compound  space group  system  functional  remark  result
CaCd₂  P6₃/mmc  -  DFT (PBEsol)  -  density of states N(E) averaged over approximately E_F ± 0.4 eV 0.489 states/eV per atom
Ba₄Mg₂RhCu  P-6m2  Au substituting for Cu, sublattice concentration 1/4  r2SCAN meta-GGA  -  density of states N(E) averaged over approximately E_F ± 0.4 eV 0.828 states/eV per atom
Eu₂GeAs₂  Cmc2₁  -  DFT (PBEsol)  -  density of states N(E) averaged over approximately E_F ± 0.4 eV 2.232 states/eV per atom; spin polarisation in the vicinity of the Fermi level 94.62 %; largest local magnetic moment (spin contribution) 6.584 Bohr magnetons
Cu₂TiTe₃  -  I substituting for Te (next to 3 Cu and 2 Ti) in a sheet, with 5.56% iodine  HSE06 hybrid DFT  -  density of states N(E) averaged over approximately E_F ± 0.4 eV 0.272 states/eV per atom
YScSe2  P-3m1  neutral Sc-on-Se antisite, 36-atom cell  TM  -  density of states N(E) averaged over approximately E_F ± 0.4 eV 0.727 states/eV per atom
Ca3NTe  R-3m  -  vdW-DF-C09  -  density of states N(E) averaged over approximately E_F ± 0.4 eV 0.437 states/eV per atom
Sc8C4N  R-3m  Si substituting for C (site 2 of 2), 25% Si  v2-sregTM  doubtful: the average over energy may be far from the value at the Fermi level itself, and can even change the other way  density of states N(E) averaged over approximately E_F ± 0.4 eV 0.618 states/eV per atom
ScRuAl₅  P4/mmm  Au substituting for Ru, sublattice concentration 1/4  r2SCAN meta-GGA  -  density of states N(E) averaged over approximately E_F ± 0.4 eV 0.306 states/eV per atom
YScIrNi  F-43m  neutral Ir on the Ni site, simulation box of 32 atoms  r2SCAN meta-GGA  -  density of states N(E) averaged over approximately E_F ± 0.4 eV 0.521 states/eV per atom
Tl₃InCu₂Cl₄Br₄  Amm2  -  r2SCAN meta-GGA  -  density of states N(E) averaged over approximately E_F ± 0.4 eV 0.396 states/eV per atom
SnGe₇C₂  I-4m2  neutral C on the Ge site (site 4 of 4), simulation box of 50 atoms  GFN1-xTB (tight binding)  -  density of states N(E) averaged over approximately E_F ± 0.4 eV 0.257 states/eV per atom
Mn₂CoSn  F-43m  -  AM05  doubtful  density of states N(E) averaged over approximately E_F ± 0.4 eV 1.005 states/eV per atom; spin polarisation in the vicinity of the Fermi level 48.64 %; largest local magnetic moment (spin contribution) 2.954 Bohr magnetons
La₃Ag₂Al₇  R-3m  neutral Al on the Ag site, simulation box of 48 atoms  HSEsol  -  density of states N(E) averaged over approximately E_F ± 0.4 eV 0.306 states/eV per atom
Ba₃LaTi₄O₁₂  P4/mmm  Sr substituting for Ba (site 2 of 3), sublattice concentration 1/6  r2SCAN+rVV10  -  density of states N(E) averaged over approximately E_F ± 0.4 eV 0.194 states/eV per atom
Ag8P  I4/mmm  neutral P interstitial, 27-atom cell  DFT-LDA  -  density of states N(E) averaged over approximately E_F ± 0.4 eV 0.272 states/eV per atom
Ca₂MgAg₃  P-3m1  Hf substituting for Ca (site 2 of 3), sublattice concentration 1/12  r2SCAN meta-GGA  -  density of states N(E) averaged over approximately E_F ± 0.4 eV 0.528 states/eV per atom
Ga₄PSb₃  R3m  -  DFT (PBEsol)  -  density of states N(E) averaged over approximately E_F ± 0.4 eV 0.060 states/eV per atom
TaNb₄Si₃  C2/c  neutral Nb vacancy, simulation box of 32 atoms  HISS  -  density of states N(E) averaged over approximately E_F ± 0.4 eV 0.424 states/eV per atom
Sn₆AsTe₃S₂  C2/m  -  vdW-DF-cx  -  density of states N(E) averaged over approximately E_F ± 0.4 eV 0.332 states/eV per atom
Nb₂W₂STe₇  P3m1  neutral Te self-interstitial, simulation box of 36 atoms  r2SCAN+rVV10  doubtful: the cell, or its vacuum, may be too small for this result  density of states N(E) averaged over approximately E_F ± 0.4 eV 0.415 states/eV per atom
Ti₃ZrO  Pm-3m  -  LAK  -  density of states N(E) averaged over approximately E_F ± 0.4 eV 0.747 states/eV per atom
AgCu₂O₄  C2/c  -  DFT-LDA  -  density of states N(E) averaged over approximately E_F ± 0.4 eV 0.429 states/eV per atom
NbWPd₂Si₂  P2₁/m  -  DFT-LDA  -  density of states N(E) averaged over approximately E_F ± 0.4 eV 0.488 states/eV per atom
NiCu  R-3m  Co substituting for Ni (next to 3 Cu and 9 Ni), with 25% cobalt  r2SCAN meta-GGA  -  density of states N(E) averaged over approximately E_F ± 0.4 eV 0.750 states/eV per atom; spin polarisation in the vicinity of the Fermi level -51.90 %; total spin moment per cell 3.277 Bohr magnetons; largest local magnetic moment (spin contribution) 1.978 Bohr magnetons
skutterudite YRu₄P₁₂  -  -  BEEF-vdW  -  density of states N(E) averaged over approximately E_F ± 0.4 eV 0.195 states/eV per atom
niobium gallium carbide MAX phase  -  Sc substituting for Nb, sublattice concentration 1/16  EV93  -  density of states N(E) averaged over approximately E_F ± 0.4 eV 0.384 states/eV per atom
Ca₂Ag₃Ga₄Al  P-4m2  neutral Ag vacancy (5-fold site), simulation box of 30 atoms  HSEsol  -  density of states N(E) averaged over approximately E_F ± 0.4 eV 0.382 states/eV per atom
Pt12NbAl17  P-31m  -  r2SCAN meta-GGA  -  density of states N(E) averaged over approximately E_F ± 0.4 eV 0.240 states/eV per atom
MoPtNi4  F-43m  -  DFT (PBEsol)  -  density of states N(E) averaged over approximately E_F ± 0.4 eV 1.000 states/eV per atom
Ag3SeF2  Immm  neutral Se vacancy, 30-atom cell  BLYP  -  density of states N(E) averaged over approximately E_F ± 0.4 eV 0.202 states/eV per atom
Ba₂Au₄AgSi₃  P-4m2  -  HSE03  -  density of states N(E) averaged over approximately E_F ± 0.4 eV 0.356 states/eV per atom
MgY₂Ag  Fm-3m  Cu substituting for Ag, sublattice concentration 1/8  DFT (PBEsol)  -  density of states N(E) averaged over approximately E_F ± 0.4 eV 1.051 states/eV per atom